Computed values

Fm-3m Ir(111) on P3221 SiO2(10-10) by r2SCAN+rVV10 with HSE06 band edges (remark: this method failed a lab check: a barrier's change between two metals on one substrate) => electron barrier height 4.31 eV, hole barrier height 3.55 eV
P63/mcm Hf5Ge3(0001) on P-3m1 La2O3(0001) by r2SCAN+rVV10 with HSE06 band edges (remark: this method failed a lab check: a barrier's change between two metals on one substrate) => electron barrier height 1.40 eV, hole barrier height 3.87 eV
Mg(0001)/monolayer GaS by r2SCAN+rVV10 with HSE06 band edges (remark: this method failed a lab check: a barrier's change between two contacts, against spectra) => electron barrier height 0.432 eV, hole barrier height 2.84 eV
Ta2Se/monolayer ZrSe2 by r2SCAN+rVV10 with HSE06 band edges (remark: this method failed a lab check: a barrier's change between two contacts, against spectra) => electron barrier height 0.205 eV, hole barrier height 0.837 eV
monolayer arsenene on TaS2 by r2SCAN+rVV10 with HSE06 band edges (remark: this method failed a lab check: a barrier's change between two contacts, against spectra) => electron barrier height 1.94 eV, hole barrier height 0.169 eV
I4/m Zr5Te4(110) on Fm-3m NaBr(100) by r2SCAN+rVV10 with HSE06 band edges (remark: this method failed a lab check: a barrier's change between two metals on one substrate) => electron barrier height 1.42 eV, hole barrier height 3.92 eV
interface between PdCoO2 and InGaAs2(001) by r2SCAN with HSE06 band edges (remark: this method failed a lab check: a barrier's change between two contacts on one III–V crystal; this method failed a lab check: a barrier's change between two nitrides or other such compounds on Si or Ge) => electron barrier height -0.486 eV, hole barrier height 1.00 eV
Zn(10-10)/monolayer MoSe2 by r2SCAN+rVV10 with HSE06 band edges (remark: this method failed a lab check: a barrier's change between two contacts, against spectra) => electron barrier height 0.713 eV, hole barrier height 1.09 eV